triclinic ordered PbSe0.25Te0.75 (P-1, #2) was studied in PBEsol (remark: doubtful), where its hole eff. mass (directional harmonic avg.) equals 0.097 m0.

Within HSE06, a Mo atom occupying a Ti lattice site (5-fold site) in orthorhombic Ti4N3 (Cmmm, #65) (1 in 16) is found to have an energy of substitution of 2.6 eV.

A vanadium atom occupying a Pd lattice site (site 1 of 2) in D022 Pd3Ta (I4/mmm, #139) (1 in 27) was studied in HISS, where its density of states N(E) averaged over approximately E_F ± 0.4 eV equals 0.259 states/eV per atom, its spin polarization around the Fermi energy equals 0.86 %, its total spin moment per cell equals 2.052 Bohr magnetons and its largest on-site spin moment equals 1.165 Bohr magnetons.

BaPb2Te3 (C2/m) was studied in r2SCAN, where its unit-cell edge length a equals 8.221 Å, its b lattice parameter equals 4.747 Å, its lattice parameter c equals 11.64 Å, its mass density equals 6.830 g cm⁻³, its mean nearest-neighbor separation equals 3.331 Å and its average distance between Pb and its 6 nearest neighbours equals 3.303 Å.

Within PBEsol, Fe2Co2PtNi (P-3m1) is found to have a volume per atom of 12 A^3/atom.

orthorhombic CdBeSe2 (Pmn21, #31) was studied in r2SCAN, where its CBM effective mass equals 0.18 m0.

Within r²SCAN+D3(BJ), a Ta atom occupying a Hf lattice site (site 2 of 2) in trigonal Ti3ZrHf2N6 (P3m1, #156) (1 in 8) is found to have an energy of substitution of 1.0 eV.

Within HSE06, a Ga atom occupying a Ti lattice site in trigonal TiSi2 (P3212, #153) (1 in 9) is found to have a density of states N(E) averaged over approximately E_F ± 0.4 eV of 0.286 states/eV per atom.

Within PBEsol, a Cl atom occupying a N lattice site in WC-type TaN (1 in 18) is found to have a density of states N(E) averaged over approximately E_F ± 0.4 eV of 0.152 states/eV per atom.

Ni substituting for Al (11-fold site) in δ-Pd2Al3 (P-3m1) (1 in 27) was studied in optB86b-vdW (remark: doubtful: it includes the strain energy of another functional's geometry), where its energy of substitution equals 1.5 eV.

Within BEEF-vdW, the (0001) surface of Ta2Co3Au2 (R-3m) (13.3 Å film) is found to have a specific surface energy of 1.1 J/m².

tetragonal Al6Co2Pt2RhRu (I4mm, #107) was studied in SevenNet-0 (machine-learned potential), where its ΔE_f equals -0.9 eV atom⁻¹.

a (311)-oriented L12 Co3Ti surface (Pm-3m, #221) (4.3 Å film) was studied in PBEsol (remark: doubtful), where its net magnetic moment μ equals 0.7 Bohr magnetons per atom.

Within BEEF-vdW, cubic Mg6Si2N (Fm-3m, #225) is found to have a ΔE_f of -0.2 eV atom⁻¹.

A Bi atom occupying a Ti lattice site in rhombohedral TiSe2O6 (R3, #146) (1 in 4) was studied in r²SCAN+rVV10, where its total spin moment per cell equals 1 Bohr magnetons and its largest on-site spin moment equals 0.098 Bohr magnetons.

The (110) surface of V3SiC (Cmcm) (5.8 Å film) was studied in HISS (remark: doubtful: it includes the strain energy of another functional's geometry), where its specific surface energy equals 3.1 J/m².

Within PBEsol, a (001)-oriented tetragonal Co8Mo surface (I4/mmm, #139) (5.2 Å film) is found to have a density of states N(E) averaged over approximately E_F ± 0.2 eV of 1.646 states/eV per atom, a spin polarization around the Fermi energy of -67.45 % and a largest on-site spin moment of 1.686 Bohr magnetons.

Within r²SCAN+rVV10, a (110)-oriented monoclinic HfCu2Se2Te surface (C2/m, #12) (11.5 Å film) is found to have a computed energy band gap of 1.1 eV.

Bi substituting for Se (site 4 of 4) in InGaSe2 (P3m1) (1 in 16) was studied in rev-vdW-DF2, where its energy of substitution equals 1.9 eV.

Within PBEsol, a neutral Fe-on-Ti antisite in TiNbFe4 (F-43m) (24-atom cell) (remark: doubtful) is found to have a density of states N(E) averaged over approximately E_F ± 0.4 eV of 1.250 states/eV per atom, a spin polarization around the Fermi energy of -15.22 %, a total spin moment per cell of 18.11 Bohr magnetons and a largest on-site spin moment of 2.301 Bohr magnetons.

Within PBEsol, the (10-10) surface of RuIr2Co2 (P-3m1) (4.6 Å film) is found to have a mean nearest-neighbor separation of 2.406 Å, a film thickness (nucleus to nucleus) of 3.447 Å and a minimum nearest-neighbour distance of 2.284 Å.

Within r²SCAN+SOC, a (11-20)-oriented rhombohedral Zr3N2 surface (R3m, #160) (6.4 Å film) is found to have a density of states N(E) averaged over approximately E_F ± 0.2 eV of 0.759 states/eV per atom.

VInO4-I was studied in LDA (remark: doubtful: it includes the strain energy of another functional's geometry), where its ΔE_f equals -2.3 eV atom⁻¹.

Within PBEsol+SOC, Ni4AuIn (F-43m) (remark: not the ground state; doubtful) is found to have a density of states N(E) averaged over approximately E_F ± 0.4 eV of 1.075 states/eV per atom.

A neutral Sb-site vacancy (site 2 of 6) in triclinic Al3In4AsSb6 (P1, #1) (28-atom cell, from the pure elements) was studied in LDA (remark: doubtful: it includes the strain energy of another functional's geometry), where its energy of formation equals 3.0 eV.

Within PET-OMat-S (machine-learned potential), tetragonal ZnAuPd2 (P4/mmm, #123) is found to have a volume per atom of 16 A^3/atom.

Mg5Pt20Zn13Sn2 (P1) (far pair) was studied in optB88-vdW, where its density of states N(E) averaged over approximately E_F ± 0.4 eV equals 0.224 states/eV per atom.

a (101)-oriented tetragonal MoNb4Ge3 surface (I4/mcm, #140) (6.8 Å film) was studied in HSE06, where its density of states N(E) averaged over approximately E_F ± 0.2 eV equals 0.421 states/eV per atom.

Within HSE06, the neutral C interstitial in monoclinic Mo2WTaN4 (C2, #5) (24-atom cell) is found to have a density of states N(E) averaged over approximately E_F ± 0.4 eV of 0.318 states/eV per atom.

Within HSE06, a Sc atom occupying a Sr lattice site in Ruddlesden-Popper TiSr2O4 (I4/mmm, #139) (1 in 10) (remark: doubtful) is found to have a total spin moment per cell of 0.500 Bohr magnetons and a largest on-site spin moment of 0.104 Bohr magnetons.

Within HSE06, a (110)-oriented cubic InNiCoHf surface (F-43m, #216) (4.4 Å film) is found to have a computed energy band gap of 0.0 eV.

Within r2SCAN, a C atom occupying a N lattice site (site 1 of 4) in monoclinic ordered Sc0.125In0.875N (C2/m, #12) (1 in 16) is found to have an energy of substitution of 3.3 eV.